{"formula": "ordered Rb0.5K0.5BrO3", "sg": "R3m, rhombohedral", "xc": "r²SCAN", "atomic volume [Å³ per atom]": 17}
{"formula": "kesterite Cu2ZnGeSe4", "xc": "HSE06", "heat of formation [eV atom⁻¹]": -0.5}
{"formula": "ThRhIn", "sg": "P-62m, hexagonal", "xc": "GGA-PBEsol", "atomic volume [Å³ per atom]": 22}
{"formula": "Hg2As3Cl", "sg": "C2/c", "xc": "r2SCAN+rVV10", "remark": "without LO-TO splitting", "highest phonon wavenumber at q = 0 (without LO–TO splitting) [1/cm]": 265}
{"formula": "Tl2SnCl6", "sg": "Fm-3m, cubic", "xc": "HSE06", "computed bandgap [eV]": 3.5}
{"formula": "CuNbS2", "sg": "P63mc, hexagonal", "xc": "r²SCAN", "atomic volume [Å³ per atom]": 16}
{"formula": "TlSbCl6", "sg": "R-3", "xc": "r2SCAN+rVV10", "density [g/cc]": 4.20, "ΔE vs. competing phases [meV atom⁻¹]": 12, "atomization energy per atom [eV atom⁻¹]": 2.68}
{"formula": "ZnBe3Se4", "sg": "P-43m, cubic", "xc": "r2SCAN, of the electrons alone", "refr. index": 2.403, "Δn": 0.000}
{"formula": "KNbOCl4", "sg": "C2, monoclinic", "xc": "r2SCAN+rVV10", "atomic volume [Å³ per atom]": 24}
{"formula": "MgBe2B2C", "sg": "I4/mmm", "xc": "r²SCAN", "heat of formation [eV atom⁻¹]": 0.1}
{"formula": "Na2CdTiS4", "sg": "I-4, tetragonal", "xc": "HSE06", "computed bandgap [eV]": 2.9}
{"formula": "TlThNS", "sg": "P-3m1", "xc": "HSE06", "heat of formation [eV atom⁻¹]": -1.5}